Calculations on CrO<sub>3</sub>V (R3c, #161) (+1% biaxial strain in the (0001) plane) with DFT (PBEsol) yield a (0001) out-of-plane strain of -1.038 %.
Calculations on N<sub>2</sub>NbRu (P2/m, #10) (on the lattice of TaNbN2) with DFT-LDA yield a ⟨d<sub>NN</sub>⟩ of 2.056 angstrom and a mean Ru-site bond distance (CN = 6) of 2.190 angstrom.